Computed values

At the PBEsol level, CaSrPbBaTe4 (P2/m) shows a harmonic average of the effective mass of holes over crystal directions of 0.488 mₑ, a G_Hill of 20.31 GPa, an isotropic Young's modulus in the Voigt–Reuss–Hill (VRH) scheme of 51.59 GPa, a highest Gamma-point phonon wavenumber of the calculated cell of 150.8 cm⁻¹, an enthalpy of mixing ΔH_mix from the P2/m end members Ba2SrCaTe4 and Pb2SrCaTe4 of 22.99 meV per atom and a νH of 0.270.
According to LDA, the (10-10) surface of Sc2MgN (P63/mmc) (5.5 Å thick layer) has a workfunction of 3.22 eV.
At the r2SCAN level, ZnCo2Sc3 (P4/mmm) shows an electronic density of states near the Fermi level (within about 0.2 eV) of 0.492 states/eV per atom.
According to r2SCAN, Cd3MgSeTe3 (Pm) has a conduction-band effective mass of 0.13 mₑ.
At the r2SCAN level, AlInSe2 (Pmn21) shows a conduction-band effective mass of 0.23 mₑ.
At the vdW-DF-C09 level, ZrCu2TeS2 (C2/m) (remark: doubtful: it includes the strain energy of another functional's geometry) shows an enthalpy of mixing ΔH_mix from the C2/m end members Cu2ZrTe3 and Cu2ZrS3 of 28.85 meV per atom.
According to PBEsol, the (110) surface of ZnRhHfSc (P4mm) (9.1 Å thick layer) has a specific surface energy of 1.61 J m⁻².
According to PBEsol, Re4ZrHf (P63mc) has a mean atomic volume of 17.0 A^3/atom.
According to HSE12s, RhMoTi3 (Cmcm) has a theoretical E_gap of 0.00 eV.
At the r2SCAN level, MoLaO4 (C2/c) shows a theoretical E_gap of 0.00 eV.
At the MS1 level, the (100) surface of PtRh2V (Ama2) (4.3 Å thick layer) shows a workfunction of 5.15 eV.
According to rev-vdW-DF2, the (001) surface of Ir4LaB4 (P42/n) (7.9 Å thick layer) (remark: doubtful: it includes the strain energy of another functional's geometry) has a specific surface energy of 2.32 J m⁻².
According to PBEsol, Nb2C (P-3m1) has a mean atomic volume of 13.8 A^3/atom.
At the ωB97X level, GaInMgO4 (Imma) shows a theoretical largest gap near EF of 8.604 eV and a theoretical occupied-unoccupied gap of 8.604 eV.
According to HSE06, the (100) surface of In4GaP2As3 (C2) (14.0 Å film) has an electron affinity of 3.37 eV.
At the r2SCAN level, a neutral Zn-on-Ag antisite (Zn_Ag) in Zn5Ag (P-62m) (simulation box of 36 atoms) shows an average outward displacement of the defect's nearest neighbors of -0.033 Å and a maximum displacement of a host atom from its unrelaxed position of 0.057 Å.
According to PET-OMat-S (machine-learned potential), GaB7In4P8As4 (Fmm2) has a bulk modulus K of 98 GPa.
At the PBEsol level, Be7MgC4 (P-43m) shows a longitudinal wave velocity of the polycrystalline aggregate of 12.29 km s⁻¹, a polycrystalline transverse sound velocity of 7.650 km s⁻¹ and a Debye characteristic temperature from elastic data of 1283 K.
At the DD-r²SCANH level, AlGa5In2P8 (P3m1) shows a theoretical largest gap near EF of 1.714 eV and a theoretical occupied-unoccupied gap of 1.714 eV.
At the PBEsol level, the (100) surface of Cs4RuO4 (I4/m) (17.0 Å film) (remark: not the ground state) shows a maximum spin magnetic moment on a single atom of 1.047 Bohr magnetons.
At the PBEsol level, the (010) surface of Zn3NiY (P21/m) (4.0 Å thick layer) shows an electronic density of states near the Fermi level (within about 0.2 eV) of 0.579 states/eV per atom.
According to PBEsol, the (11-20) surface of Ta2BaO6 (P-31m) (10.7 Å thick layer) has a valence band maximum below the vacuum level of 7.14 eV.
At the PBEsol level, the (010) surface of HgN2 (C2/m) (8.7 Å thick layer) (remark: doubtful) shows a theoretical minimum direct band gap of 2.042 eV.
At the r2SCAN level, the (11-20) surface of SrPtZn (P63/mmc) (8.7 Å film) (remark: doubtful) shows an electronic density of states near the Fermi level (within about 0.2 eV) of 0.360 states/eV per atom.